Simulation summary

Crystal, Symmetry, Case, Functional, Remark, Formation energy with Fermi level in mid gap [eV], Most stable charge with Fermi level in mid gap [e]
2H-MoSe2, P63/mmc, "As on Mo's site, with the pure elements as reservoirs", rev-vdW-DF2 with HSE06 band edges, not checked against measurements, 4.29, -1